First-principles data

DFT (r2SCAN) predicts that the (100) surface of LaPd6Te2 (space group I4mm) (6.2 Å film) has an electronic DOS in a window of about ±0.2 eV centered on the Fermi energy of 0.537 states/eV per atom. SOGGA gives V2Mn3Al (space group P4/mmm) (remark: doubtful) an electronic DOS in a window of about ±0.2 eV centered on the Fermi energy of 0.810 states/eV per atom, a spin polarization P close to the Fermi level of -44.62 % and a largest local spin magnetic moment μ_spin of 2.019 μB. r²SCAN+SOC predicts that the (110) Sc5PtAu4 surface (space group P4/mmm) (7.1 Å thick) (remark: doubtful) has an electronic DOS in a window of about ±0.2 eV centered on the Fermi energy of 0.796 states/eV per atom. HSEsol predicts that the (100) LaGa3 surface (space group C2/m) (10.9 Å thick) has an electronic DOS in a window of about ±0.2 eV centered on the Fermi energy of 0.281 states/eV per atom. hybrid DFT (HSE06) predicts that the (110) ScAgZnAl surface (space group F-43m) (6.8 Å thick) has an electronic DOS in a window of about ±0.2 eV centered on the Fermi energy of 0.498 states/eV per atom. HISS predicts that the (001) Ir2Ni surface (space group Pnma) (7.9 Å thick) has an electronic DOS in a window of about ±0.2 eV centered on the Fermi energy of 0.838 states/eV per atom. hybrid DFT (HSE06) predicts that the (010) Co2Pt4CuAl surface (space group Cm) (4.1 Å thick) has an electronic DOS in a window of about ±0.2 eV centered on the Fermi energy of 0.257 states/eV per atom, a spin polarization P close to the Fermi level of 8.12 % and a largest local spin magnetic moment μ_spin of 2.607 μB. DFT (r2SCAN) gives the (100) PtAg3 surface (space group I4/mmm) (6.1 Å thick) an electronic DOS in a window of about ±0.2 eV centered on the Fermi energy of 0.304 states/eV per atom. optB88-vdW predicts that the (110) surface of Pd2Au2Ag3 (space group C2/m) (7.3 Å film) has an electronic DOS in a window of about ±0.2 eV centered on the Fermi energy of 0.364 states/eV per atom. HSEsol gives the (100) LaCuCoP2 surface (space group I-4m2) (3.9 Å thick) an electronic DOS in a window of about ±0.2 eV centered on the Fermi energy of 0.237 states/eV per atom. DFT (r2SCAN) gives the (100) Mn4CuO8 surface (space group C2/m) (3.8 Å thick) an electronic DOS in a window of about ±0.2 eV centered on the Fermi energy of 0.336 states/eV per atom, a spin polarization P close to the Fermi level of 100 % and a largest local spin magnetic moment μ_spin of 3.419 μB. DFT-PBEsol gives the (11-20) LaAuCu2 surface (space group R3m) (4.3 Å thick) an electronic DOS in a window of about ±0.2 eV centered on the Fermi energy of 0.581 states/eV per atom. vdW-DF predicts that the (110) MgLaCuZn surface (space group F-43m) (7.3 Å thick) has an electronic DOS in a window of about ±0.2 eV centered on the Fermi energy of 0.855 states/eV per atom. DFT (r2SCAN) predicts that Y2Al3Si2 (space group C2/m) has an electronic DOS in a window of about ±0.2 eV centered on the Fermi energy of 0.277 states/eV per atom. DFT (LDA) gives the (010) surface of InPd4Sb3 (space group Imm2) (11.2 Å film) an electronic DOS in a window of about ±0.2 eV centered on the Fermi energy of 0.651 states/eV per atom. DFT-PBEsol gives the (110) YPt2Ge surface (space group Pnma) (7.6 Å thick) an electronic DOS in a window of about ±0.2 eV centered on the Fermi energy of 0.494 states/eV per atom. DFT-PBEsol predicts that SrPtGe3 (space group I4mm) has an electronic DOS in a window of about ±0.2 eV centered on the Fermi energy of 0.326 states/eV per atom. DFT-PBEsol gives the (11-20) Mg4Pt2PdAg surface (space group R-3m) (6.7 Å thick) (remark: doubtful) an electronic DOS in a window of about ±0.2 eV centered on the Fermi energy of 0.399 states/eV per atom. v2-sregTM gives the (100) surface of TiTaMo4 (space group Cmmm) (6.7 Å film) an electronic DOS in a window of about ±0.2 eV centered on the Fermi energy of 1.181 states/eV per atom. DFT-PBEsol predicts that the (11-20) Ta4Mo3 surface (space group R3m) (9.1 Å thick) has an electronic DOS in a window of about ±0.2 eV centered on the Fermi energy of 0.868 states/eV per atom. DFT-PBEsol gives a (100) thin film of Pd5Ni7 (thickness ≈ 12 Å, indexed as {10-12} in the underlying hexagonal cell, Fe substituted for the outermost Pd) an electronic DOS in a window of about ±0.2 eV centered on the Fermi energy of 1.495 states/eV per atom, a spin polarization P close to the Fermi level of -77.21 % and a largest local spin magnetic moment μ_spin of 3.018 μB. hybrid DFT (HSE06) gives EuGa2Al2 (space group I4/mmm) an electronic DOS in a window of about ±0.2 eV centered on the Fermi energy of 0.264 states/eV per atom, a spin polarization P close to the Fermi level of 15.80 % and a largest local spin magnetic moment μ_spin of 6.971 μB. MS1 gives WMo2Ge6 (space group Fmmm) an electronic DOS in a window of about ±0.2 eV centered on the Fermi energy of 0.186 states/eV per atom. r²SCAN+SOC predicts that the (111) CuSn2 surface (space group Fm-3m) (11.1 Å thick) (remark: doubtful) has an electronic DOS in a window of about ±0.2 eV centered on the Fermi energy of 0.471 states/eV per atom. r²SCAN+D3(BJ)-ATM+SOC gives Hf2TiTe6 (space group R-3) an electronic DOS in a window of about ±0.2 eV centered on the Fermi energy of 0.358 states/eV per atom. DFT (r2SCAN) predicts that a (101) thin film of LaRu2Sb2 (film thickness ~8 Å, plane indexed on the ordered lattice, P replacing the outermost Sb atoms) has an electronic DOS in a window of about ±0.2 eV centered on the Fermi energy of 0.871 states/eV per atom. optPBE-vdW predicts that the (10-10) MgScPd4Ga2 surface (space group R-3m) (6.4 Å thick) has an electronic DOS in a window of about ±0.2 eV centered on the Fermi energy of 0.529 states/eV per atom. DFT (LDA) gives Pd2TeSe6 (space group P-31m) an electronic DOS in a window of about ±0.2 eV centered on the Fermi energy of 0.455 states/eV per atom. DFT (r2SCAN) gives ScNiAl2 (space group Cmcm) an electronic DOS in a window of about ±0.2 eV centered on the Fermi energy of 0.387 states/eV per atom. HISS gives a (100) thin film of WCo3 (~8 Å slab cut parallel to {0001} of the hexagonal parent structure, with Ir occupying the outermost Co sites) an electronic DOS in a window of about ±0.2 eV centered on the Fermi energy of 0.302 states/eV per atom, a spin polarization P close to the Fermi level of -4.74 % and a largest local spin magnetic moment μ_spin of 1.696 μB. GAM gives the (11-20) ScAgGa surface (space group P6_3/mmc) (4.4 Å thick) an electronic DOS in a window of about ±0.2 eV centered on the Fermi energy of 0.997 states/eV per atom. DFT-PBEsol predicts that the (010) surface of Ta5Pd (space group Cmmm) (13.5 Å film) has an electronic DOS in a window of about ±0.2 eV centered on the Fermi energy of 1.086 states/eV per atom.